Simulation summary

| compound | method | shortest distance across [Å] | interface dipole [eV] |
|---|---|---|---|
| cubic LuS(100)/orthorhombic Zn2SnO4(001) [spinel (100)] interface | r2SCAN+rVV10 | 2.03 | -1.04 |